{"compound": "hydroxylated (0001) surface of α-quartz SiO2 with 9.7 geminal Si-OH groups per nm²", "system": "etch step (*O)Si(OH)3 + H3PO4(g) → *OH + Si(OH)3(OPO(OH)2)(g) (H3PO4 breaking the last Si-O back bond; once the site has reacted with 1 H2O), in-plane cell area of 1.44 nm²", "method": "transition-state theory on HSE06-D3(BJ)//r2SCAN+rVV10 with a ωB97M-V cluster correction", "remark": "r2SCAN+rVV10 missed its lab check on barriers; a barrierless path may exist; a higher saddle may lie on the way; the products lie above the transition state", "log₁₀[r(1 Torr, 250 °C)/s⁻¹] for reaction from the gas phase (r per free site)": -6.1, "log₁₀[r(1 Torr, 600 °C)/s⁻¹] for reaction from the gas phase (r per free site)": -4.6, "log₁₀[k(25 °C)/s⁻¹] for reaction from the adsorbed complex": -14.4, "log₁₀[k(250 °C)/s⁻¹] for reaction from the adsorbed complex": -3.7, "log₁₀[k(600 °C)/s⁻¹] for reaction from the adsorbed complex": 2.0}
{"compound": "low-density a-InGaZnO4 model with ρ = 5.53 g·cm⁻³", "system": "Zn atom (bonded to 4 O; 2.89 Å from the defect) at interstitial H (charge -1; as a hydroxyl; nearest metals Ga at 2.2 Å, Zn at 2.4 Å, In at 2.7 Å, Ga at 2.8 Å and Zn at 2.9 Å)", "method": "DFT-r2SCAN", "remark": "not checked against measurements; a learned potential made the glass; metals trap two of the electrons, and in HSE06 such forms are almost never as stable as charge +1; includes a lasting rearrangement of the glass; without the cell's charged background, about 0.2 eV higher per unit of positive charge; with the core hole its sign may differ", "Zn 1s binding energy shift without final-state effects, relative to the Zn average in the defect-free film [eV]": 0.12, "initial-state ΔBE(Zn 1s) vs. the same atom without the defect [eV]": 0.08}
{"compound": "freestanding HfO2 membrane with (001) faces and 2 cation layers, derived from the tetragonal P42/nmc polymorph", "system": "clean slab with symmetry constraints, indexed to a 3.6 × 3.6 × 5.2 Å bulk cell", "method": "r2SCAN+rVV10", "remark": "not checked against measurements; keeps its phase only while its symmetry is held", "σ_surf along the 5.04 Å cell vector (tension-positive convention) [N/m]": 1.86, "transverse surface stress (90° to the 5.04 Å cell axis, tensile > 0) [N/m]": 1.86, "absolute value of the shear surface stress τ_xy with x parallel to the 5.04 Å lattice vector [N/m]": 6.28}
{"compound": "4-atom Mo cluster on TiN(111) capped by 1 ML NH occupying the N sites of the following layer", "system": "no reaction with the surface", "method": "DFT-PBEsol", "remark": "the same calculation in r2SCAN+rVV10 missed its lab check; rests on an intact structure that is metastable against reacting with the surface; an idealized termination; the flat form isn't level", "energy of the heaped or upright form less the flat-lying form [eV]": -3.64}